Calculated properties

| Crystal | Space group | Method | Remark | Atomic oxygen adsorption energy minus OH adsorption energy from the r²SCAN meta-GGA [eV] |
|---|---|---|---|---|
| Pt2Si | I4/mmm | DFT (r2SCAN) | +1.71 eV on another face | 1.08 |